Calculated properties

DFT-r2SCAN gives tetragonal ZrNiPtZn (space group I-4m2) a net spin moment of 0.0 μB/atom.